Calculated properties

| formula | symmetry | functional | remark | result |
|---|---|---|---|---|
| Rh2TlAs2 | Amm2 | DFT-r2SCAN | - | elongation of the Wulff shape 1.05; Wulff shape flatness 5.93; area fraction of the dominant facet family in the Wulff shape 73 %; Wulff-averaged surface energy 0.32 J/m^2; formation energy at a particle size of 5 nm -0.300 eV per atom; sphericity Ψ of the equilibrium particle shape 0.58 |
| Sc37Si30S7 | Cmmm | DFT-r2SCAN | - | elongation of the Wulff shape 1.11; Wulff shape flatness 1.19; area fraction of the dominant facet family in the Wulff shape 58 %; Wulff-averaged surface energy 1.09 J/m^2; formation energy at a particle size of 5 nm -0.929 eV per atom; sphericity Ψ of the equilibrium particle shape 0.83 |
| KLiY2Ge2S6 | P21/m | r2SCAN+rVV10 | - | elongation of the Wulff shape 1.47; Wulff shape flatness 1.44; area fraction of the dominant facet family in the Wulff shape 40 %; Wulff-averaged surface energy 0.34 J/m^2; formation energy at a particle size of 5 nm -1.413 eV per atom; sphericity Ψ of the equilibrium particle shape 0.83 |
| Rb2Nb40Sb11Te4I2 | Imm2 | r2SCAN+rVV10 | - | elongation of the Wulff shape 1; Wulff shape flatness 12.30; area fraction of the dominant facet family in the Wulff shape 87 %; Wulff-averaged surface energy 0.34 J/m^2; sphericity Ψ of the equilibrium particle shape 0.39 |
| Ba3LaBC25F5 | P1 | DFT-r2SCAN | with most of the surface rearranged | elongation of the Wulff shape 1.09; Wulff shape flatness 8.22; area fraction of the dominant facet family in the Wulff shape 72 %; Wulff-averaged surface energy 0.57 J/m^2 |
| Cs2RbMg3F9 | R-3m | r2SCAN+rVV10 | - | elongation of the Wulff shape 1.54; Wulff shape flatness 1; area fraction of the dominant facet family in the Wulff shape 59 %; Wulff-averaged surface energy 0.51 J/m^2; formation energy at a particle size of 5 nm -3.487 eV per atom; sphericity Ψ of the equilibrium particle shape 0.89 |
| elemental rhodium (Rh) | - | DFT-r2SCAN | - | elongation of the Wulff shape 1; Wulff shape flatness 1; area fraction of the dominant facet family in the Wulff shape 57 %; Wulff-averaged surface energy 2.44 J/m^2; formation energy at a particle size of 5 nm 0.265 eV per atom; sphericity Ψ of the equilibrium particle shape 0.95 |
| MnPdSb4 | P2/m | DFT-r2SCAN | - | elongation of the Wulff shape 1.16; Wulff shape flatness 1.12; area fraction of the dominant facet family in the Wulff shape 44 %; Wulff-averaged surface energy 0.68 J/m^2; formation energy at a particle size of 5 nm -0.088 eV per atom; sphericity Ψ of the equilibrium particle shape 0.91 |